DFT results

At the r²SCAN level, C2TaTiVW (space group Pm) (1/1 SL) shows a calculated band gap of 0.00 eV.
According to HSE06@PBE, BiSbSe3 (space group Cc) has a calculated band gap of 1.18 eV.
According to TPSS, Sb3AlAs4 (space group Pmm2) has a calculated band gap of 0.00 eV.
At the GGA-PBE level, antiperovskite Sr3SnO (space group Pm-3m) shows a calculated band gap of 0.00 eV.
At the PBE0@PBE level, ordered KCl0.5I0.25Br0.25 (space group P2/m) (3/3 SL) shows a calculated band gap of 5.95 eV.
According to DFT-LDA, an isolated sheet of IPPbSr has a calculated band gap of 1.18 eV.
At the DFT-LDA level, PtPdTe2S2 (space group Pm) shows a calculated band gap of 0.00 eV.
According to rSCAN, ordered Ta0.5Nb0.5STe (space group P3m1) has a calculated band gap of 0.00 eV.
According to GGA-PBE, ThCr2Si2-type SrCo2P2 (space group I4/mmm) has a calculated band gap of 0.00 eV.
According to r2SCAN+D3(BJ), an isolated sheet of gallium(II) selenide (double layer, interlayer rotation 180°, Se at the Ga top site) has a calculated band gap of 1.97 eV.
At the MS2 level, Cs4LiAgBi2 (space group C2/m) (1 + 1 superlattice) shows a calculated band gap of 0.87 eV.
At the HSE06@PBE level, AlAsGaInP2 (space group Pmm2) (2/2 SL) shows a calculated band gap of 1.84 eV.
At the HSE06@PBE level, an isolated sheet of MoSeTe (bilayer, 0° twist, Te atop Mo) shows a calculated band gap of 1.16 eV.
At the GGA-PBE level, GeNiPdSi (space group Pm) shows a calculated band gap of 0.00 eV.
At the HSE03 level, a sheet of SnSiCS (two layers, parallel, Sn over Sn) shows a calculated band gap of 0.17 eV.
According to HSE06@PBE, orthorhombic silicon disulfide has a calculated band gap of 3.68 eV.